Simulation summary

Formula	Symmetry	System	Functional	Average nearest-neighbor outward relaxation at the defect site [Å]	Greatest distance moved by any host atom [Å]
Ga5AlP2As4	Pm	neutral As vacancy (site 2 of 4), 24-atom cell	DFT (PBEsol)	-0.157	0.393